Compound	System	Theory	Remark	Solute segregation energy, referenced to a substitutional site in bulk CoSi2 (negative values favour segregation) [eV]
B replacing Si at the Σ3 (112)[1-10] symmetrical tilt grain boundary in C1 CoSi2	substitutional at the most compressed Si site, one solute per 1.04 nm²	DFT-r2SCAN	not checked against measurements	-0.61